Calculated properties

## Co$_{3}$Si [Pmmn], (100) surface, 4.0 Å film
PBEsol+DMFT results
theoretical VBM–CBM gap: 0.0 eV
expt.: bulk Co3Si (phase not stated): band gap = 0 eV (metallic, no gap)

## ordered PbS$_{0.6}$Se$_{0.4}$ [I4/mmm]
r²SCAN-L results
theoretical VBM–CBM gap: 0.6 eV

## ordered Zr$_{0.75}$Ti$_{0.25}$O$_{2}$ [Immm]
GLLB-SC results
theoretical VBM–CBM gap: 4.9 eV

## ordered In$_{0.5}$Ga$_{0.5}$Sb [Pmn2$_{1}$]
LDA results
theoretical VBM–CBM gap: 0.0 eV
expt.: In0.5Ga0.5Sb (alloy, F-43m): band gap = 0.43 eV

## BaAl$_{2}$Si$_{2}$ [I4/mmm]
SOGGA results
theoretical VBM–CBM gap: 0.0 eV

## Zr$_{2}$GaN [R$\bar{3}$m]
HSEsol results
theoretical VBM–CBM gap: 0.0 eV

## MgGa2Te4 [I-42m], (101) surface, 21.4 Å film
r2SCAN results
theoretical VBM–CBM gap: 1.2 eV

## HgIn2PbI4 [C2/m]
HSE06 results
theoretical VBM–CBM gap: 1.8 eV